{"compound": "the reaction SiN(CH3)2* + H* → HN(CH3)2* + Si* on Co/Si-terminated CoSi(100)", "method": "RPBE//rev-vdW-DF2", "remark": "not checked against measurements", "reaction energy for separately adsorbed reactants and products [eV]": -0.50}
{"compound": "interstitial molecular O2 in amorphous In-Ga-Zn-O with In:Ga:Zn of 1:3:6", "system": "relative to O2 in the gas phase, for E_F at the conduction band minimum", "method": "HISS", "remark": "a learned potential made the glass; not checked against measurements, and a related check on crystals missed; without dispersion", "SD of E_f over sites next to voids (q = 0) [eV]": 0.42, "SD of E_f over sites next to voids (q = -1) [eV]": 0.32, "SD of E_f over sites next to voids (q = -2) [eV]": 0.47}
{"compound": "a-In-Zn-O (cation ratio In:Zn = 2:1)", "system": "In atom (neighbours O at 2.08, 2.08, 2.09 and 2.16 Å; nearest metal In at 3.17 Å; 2.12 Å from the defect) at an O vacancy (charge +1; the missing O was bonded to 3 In; nearest metals In at 1.9 Å, In at 2.1 Å, In at 2.2 Å, Zn at 3.5 Å and Zn at 3.6 Å)", "method": "LAK on r2SCAN geometries", "remark": "not checked against measurements; a learned potential made the glass; the structure isn't a minimum in HSE06; it may ionize in a larger cell; the isotropic part lacks core polarization; this form is never the stable one in HSE06", "isotropic hyperfine parameter a for In-115 [MHz]": 441, "smallest-magnitude principal value of the ¹¹⁵In hyperfine tensor [MHz]": 422, "A_mid(¹¹⁵In) (hyperfine principal value of intermediate magnitude) [MHz]": 423, "¹¹⁵In hyperfine coupling tensor principal component (largest in magnitude) [MHz]": 479}
{"compound": "hcp-Ru STGB (11-21)[1-100] with W solute", "system": "0.84 nm² per solute atom", "method": "RPBE", "remark": "the same calculation in r2SCAN missed its lab check", "solute segregation energy to the lowest-energy site from a substitutional site in bulk Ru (negative if bound) [eV]": -0.15}
{"compound": "an adlayer of NH3 on Ni-terminated δ-Ni2Si(100) (axes b < a < c)", "system": "1.05 nm² cell", "method": "optB88-vdW//rev-vdW-DF2", "remark": "not checked against measurements", "average chemisorption or physisorption energy per adsorbate at 6.7 per nm², negative if bound [eV]": -0.65}
{"compound": "wurtzite-type AlN with magnesium substituted on 25% and tantalum on 12.5% of the cation sites", "system": "(0001) film, biaxial strain ε = 0%, one quasi-random cation arrangement in an Al30Mg12Ta6N48 cell", "method": "r2SCAN+rVV10", "remark": "not checked against measurements", "lattice parameter a [Å]": 3.218, "c-axis lattice constant [Å]": 5.051}
{"compound": "bare W(110)", "system": "reaction Ru(EtCp)(NC4H4) → C11H12NRu* + H* (by C-H scission; Ru(EtCp)(NC4H4) = (ethylcyclopentadienyl)(pyrrolyl)ruthenium), 1.13 nm² cell", "method": "r2SCAN+rVV10", "transition-state Bader charge of the reacting W atom [e]": 0.34, "transition-state Bader charge of the reacting C atom [e]": -0.39, "transition-state Bader charge of the reacting H atom [e]": -0.11}
{"compound": "Gd- and F-doped o-Hf0.5Zr0.5O2 (Pca2₁), Gd on 6.25% of cation sites and F on 3.12% of anion sites", "system": "no applied stress, one SQS realization with cell contents Hf15Zr15Gd2O62F2", "method": "DFT (LDA)", "average low-frequency dielectric constant at constant strain": 22.5, "static relative permittivity ε_r along the long axis a at constant strain": 19.8, "static dielectric constant along b at fixed strain": 24.3, "static dielectric constant parallel to the polarization axis c at constant strain": 23.4}